Simulation summary

Within rSCAN, Ag$_{2}$In$_{2}$SSe$_{3}$ in C2 (remark: doubtful: it includes the strain energy of another functional's geometry) is found to have a formation energy of -0.5 eV/atom.
Pb3SnTeSSe2 in C2/m was studied in LDA (remark: doubtful: it includes the strain energy of another functional's geometry), where its formation energy equals -0.5 eV/atom.
Within optB88-vdW, InAlGaAs$_{2}$Sb in P1 (remark: doubtful: it includes the strain energy of another functional's geometry) is found to have a formation energy of -0.3 eV/atom.
Within HSE06, Ta$_{2}$Ru$_{3}$Al in P4/mmm (remark: doubtful: it includes the strain energy of another functional's geometry) is found to have a formation energy of -0.7 eV/atom.
Within PBEsol, Ag$_{2}$SnS$_{2}$Se in Cmc2$_{1}$ is found to have a formation energy of -0.2 eV/atom.
SnSeTe in C2/m was studied in TM (remark: doubtful: it includes the strain energy of another functional's geometry), where its formation energy equals -0.3 eV/atom.
YHOS in P2$_{1}$/m was studied in r2SCAN, where its formation energy equals -2.3 eV/atom.
Within HSE06, CoAu$_{5}$ in P4/mmm (remark: doubtful: it includes the strain energy of another functional's geometry) is found to have a formation energy of 0.0 eV/atom.
La$_{4}$PtSeS$_{2}$ in Imma was studied in rMS-RPBEl (remark: doubtful: it includes the strain energy of another functional's geometry), where its formation energy equals -1.8 eV/atom.
Within vdW-DF3-opt1, Ta$_{2}$Mo in P-3m1 (remark: doubtful: it includes the strain energy of another functional's geometry) is found to have a formation energy of -0.1 eV/atom.
SrCaZr$_{2}$N$_{4}$ in Imma was studied in LDA (remark: doubtful: it includes the strain energy of another functional's geometry), where its formation energy equals -1.8 eV/atom.
Ga$_{2}$Al$_{5}$P$_{4}$Sb$_{3}$ in R3m was studied in HSE06, where its formation energy equals -0.4 eV/atom.